First-principles data

[TASK] PbCO2Cl [C2/m], (110) surface, 16.6 Å film: calculated E_g = 4.09 eV
[r2SCAN] IrCo2Ag(11-20) surface [No. 166], 6.6 Å thin film: calculated E_g = 0.00 eV
[PBEsol] Ga4Al2N3AsP2 [No. 146]: calculated E_g = 0.00 eV
[r2SCAN] HfZrCSi, (110) thin film, slab thickness of about 12 Å, indexed in the ordered cell, Si atoms nearest the surface replaced with Ge: calculated E_g = 0.00 eV